formula	system	functional	remark	average bond length of 3-fold coordinated O at the surface with the higher vacuum level [Å]	mean Bader charge on O atoms coordinated to 3 cations on the higher-vacuum-level face [e]	average bond length of 4-fold coordinated O at the surface with the higher vacuum level [Å]	mean Bader charge on O atoms coordinated to 4 cations on the higher-vacuum-level face [e]	average bond length of OH bonded to 1 cation on the surface with the higher vacuum level [Å]	average partial charge (Bader) on OH attached to 1 cation on the face where the vacuum level is higher [e]
freestanding (101)-oriented tetragonal ZrO₂ (P42/nmc) thin film with a thickness of 5 cation layers	reference cell for hkl: 3.6 × 3.6 × 5.2 Å, adsorbate loading per face: 5 H₂O per 45 Å²	r2SCAN+rVV10	not checked against measurements; some molecules are loosely bound and turn easily; sensitive to the arrangement of H	2.09	-1.29	2.25	-1.33	2.13	-0.69